crystal	space group	system	method	remark	result
amorphous indium-zinc oxide (1:2 In:Zn)	-	O atom (neighbours Zn at 1.97 Å (which has 4 O), Zn at 2.01 Å (4 O), In at 2.15 Å (6 O), Zn at 2.20 Å (4 O); 3.18 Å from the defect) at an O vacancy (charge 0; the missing O was bonded to 2 In and 2 Zn; nearest metals In at 1.7 Å, Zn at 2.1 Å, Zn at 2.4 Å, In at 2.6 Å and Zn at 3.2 Å), 1 eV broadening, energy scale calibrated to ZnO's measured peak	r2SCAN with half a core hole	such values missed their lab check; a learned potential made the glass; it may ionize in a larger cell	oxygen K-edge XAS onset (0.25 Mb cross-section threshold) 531.30 eV; O K-edge XAS centroid (528–548 eV) 538.59 eV; E_peak (O K-edge XAS, peak 1 of 5) 533.0 eV; energy of the 2nd of 5 maxima in the oxygen K-edge X-ray absorption spectrum 534.5 eV; photon energy at the 3rd of 5 O K-edge absorption maxima 536.6 eV; oxygen K-edge absorption peak energy (4th of 5 peaks) 538.9 eV
a CuInP2S6-type monolayer of CuGaP2S6 at the transition state of uniform polarization reversal	-	the polar form is taken with its dipole pointing up, doped by two symmetric gates, carriers at 300 K, atoms held fixed	LDA	not checked against measurements	electronic free energy relative to its polar form with 10×10¹³ holes per cm² -2.29 meV per 10-atom cell; electronic free energy relative to its polar form with 3×10¹³ holes per cm² 109.64 meV per 10-atom cell; electronic free energy relative to its polar form with 1×10¹³ holes per cm² 146.30 meV per 10-atom cell; electronic free energy relative to its polar form with no carriers 165.48 meV per 10-atom cell; electronic free energy relative to its polar form with 1×10¹³ electrons per cm² 162.09 meV per 10-atom cell; electronic free energy relative to its polar form with 3×10¹³ electrons per cm² 153.68 meV per 10-atom cell
hydrogen-passivated Si₀.₅Ge₀.₅(100)-2×1 surface with a single H bonded to every dimer atom	-	etch step (*GeH)(*Si)2Si(OH) + H2O(g) → (*GeH)(*Si)Si(OH)2 + *SiH (H2O breaking the Si-Si back bond), at the Si that starts bonded to O at 1.66, Si at 2.35, Si at 2.36 and Ge at 2.47 Å, whose 2.36 Å bond breaks, 1.22 nm² cell	HSE06-D3(BJ)//r2SCAN+rVV10	r2SCAN+rVV10 missed its lab check on barriers; one random arrangement of the alloy	activation energy E_a with respect to the adsorbed reactant state 1.59 eV; E_TS (relative to separated reactants) 1.12 eV; backward activation energy E_a,b 1.43 eV
alpha-cristobalite SiO₂ (101) surface carrying 4.9 × 10¹⁴ single silanols/cm²	-	gain peak (mostly the O-H stretch of hydrogen-bonded OH bonded to Hf) in the infrared difference spectrum (after less before, reacting groups only, field normal to the surface, 20 cm-1 line width) of the step O-HfBr3* + H2O → O-HfBr2(OH)* + HBr (earlier: HfBr4 binds at O-H and loses Br as HBr), 1.6 nm² cell	r2SCAN+rVV10	such values missed their lab check in r2SCAN+rVV10; the product may have lower forms	harmonic vibrational frequency 3642 cm^-1
[Ce(NO₂)(H₂O)₇]²⁺(aq)	-	distorted capped square antiprismatic, doublet, ligand bound by 2 O; ligand, in any protonation state: nitrite	ωB97M-V/SMD//B3LYP-D4 with no outer waters	-	highest occupied MO energy -9.246 eV; LUMO energy level (E_LUMO, potentially a diffuse state) 0.288 eV; continuum-model energy of solvation -966.9 kJ mol⁻¹; μ (center-of-mass origin) 11.14 D
amorphous indium-zinc oxide (1:5 In:Zn)	-	O atom (neighbours Zn at 1.98 Å (which has 2 O), Zn at 2.04 Å (4 O), Zn at 2.16 Å (4 O), In at 2.22 Å (5 O), Zn at 2.28 Å (4 O); 3.1 Å from the defect) at an O vacancy holding one H (charge 0; as H on metal; the missing O was bonded to 1 In and 3 Zn; nearest metals Zn at 1.7 Å, Zn at 2.0 Å, Zn at 2.2 Å, In at 2.7 Å and Zn at 3.2 Å)	LAK on r2SCAN geometries	a learned potential made the glass	s-projected atomic spin population (PAW sphere) 0.006 electrons; α minus β p-electron population in the atom's PAW sphere 0.058 electrons
a-InGaZnO (In:Ga:Zn = 5:1:3)	-	O atom (bonded to 1 In and 2 Zn; 3.88 Å from the defect) at interstitial H (charge -1; as a hydroxyl; nearest metals Zn at 2.6 Å, Zn at 2.6 Å, In at 2.6 Å, In at 2.6 Å and Ga at 2.7 Å)	LAK on r2SCAN geometries	such values missed their lab check; a learned potential made the glass; metals trap two of the electrons, and in HSE06 such forms are almost never as stable as charge +1; includes a lasting rearrangement of the glass	¹⁷O quadrupolar coupling constant C_Q 4.10 MHz
wurtzite Al₀.₆₇Sc₀.₃₃N(0001) capacitor with short-circuited Mo(110) electrodes	-	8 cation planes thick, ordered alloy with zigzag chains of the rarer cation, bcc Mo strained to fit the film, single domain, with Ga in place of all the outermost cations at its top interface, polarized toward the top interface	PBEsol on r2SCAN+rVV10 geometries	not checked against measurements	ΔΦ_Bn (top interface, vs. stoichiometric interface) 0.54 eV
acid (H₃O⁺) hydrolysis of the Y–O bond of the Y silicate cluster model Y(OH)₂(H₂O)–OSi(OH)₃ in water	-	3 further explicit waters, etchant at 1 mol/L, hydrolysis	ωB97M-V/C-PCM//B3LYP-D4	this method missed its lab check; the metal has fewer neighbors than in many solids, so may react far more easily than its film; the metal may hold too few waters; ωB97M-V's barriers on metals are below measured ones; forms with a further bridge, which can be much lower, were left out	largest free energy barrier at 25 °C measured from the reactants or any preceding minimum 54.4 kJ mol⁻¹; log10 of the per-bond transition state theory rate in s⁻¹ at 25 °C in 1 M etchant 3.3
(2×2)-O_fcc/Ir(111) at θ_O = 0.25	-	surface O atom (bonded to 3 Ir, and to Mo of the adsorbate; 0.1 Å below the adsorbate-free surface's top heavy atom) beside intact adsorbed MoOCl4, coverage 0.98 per nm²	RPBE ΔSCF on r2SCAN+rVV10 geometries	its lab check passed, but had no case like this; at best metastable, as a reacted form is lower	O 1s binding energy (referenced to the Fermi level, calibrated to one measured line) 531.14 eV
cubic rhodium aluminide	No. 221	randomly distributed W_Rh substitutional defects, 6.1 per 100 lattice sites, or 12% of the Rh sites	r2SCAN on PBEsol geometries	-	g(E_F), electronic density of states per atom at the Fermi level 0.27 states/(eV atom)
S diffusion in bulk Mo	-	-	RPBE	the same calculation in r2SCAN missed its lab check	Arrhenius activation energy for diffusion, including any point-defect formation term 2.74 eV
rutile TiO2	P42/mnm	Au on Ti's site, net spin 1 μB at charge 0 and 0 μB at charge -1, in a metastable form at charge 0 and -1	HSE06 + one-dimensional multiphonon theory	one charge is never the lowest (negative U); depends on the cell's size; a lower state was found; from an extrapolated curve; depends on where the coupling is taken; such values missed their lab check badly, and real capture can be far faster	direct multiphonon electron capture cross-section at room temperature, charge state 0 1.1e-17 cm²; direct multiphonon electron capture cross-section at 150 K, charge state 0 5e-18 cm²; direct multiphonon electron capture cross-section at 450 K, charge state 0 2.5e-17 cm²; direct multiphonon rate coefficient for electron capture at room temperature into the defect with initial charge q = 0 1.4e-10 cm³/s; E_a of the electron capture cross section around 300 K, defect initially in charge state 0 0.05 eV
tetragonal (P42/nmc) Hf₀.₅Zr₀.₅O₂ doped with 6.25 at.% Sn (cation basis)	-	clamped to the polar phase's (111) plane at +2% biaxial strain, in its own lowest orientation, one quasi-random Hf15Zr15Sn2O64 cell	PBEsol	not checked against measurements; the tetragonal cell is distorted, and is tetragonal only on average	short lattice constant of the pseudocubic cell 5.084 Å; intermediate pseudocubic lattice constant 5.096 Å; longest pseudocubic axis 5.229 Å
Si₂Cl₆/monolayer WSe₂, freestanding	-	coverage 0.66 per nm², intact	r2SCAN+rVV10	-	substrate deformation energy E_def,sub 0.00 eV; adsorbate preparation energy 0.07 eV; interaction energy between the distorted adsorbate and distorted surface -0.54 eV; nonlocal dispersion contribution to the adsorption energy -0.44 eV
gaseous Hf(NMe2)3(OSiH3)	-	name: tris(dimethylamido)(siloxo)hafnium	ωB97X-D3(BJ)	-	zero-point energy 7.471 eV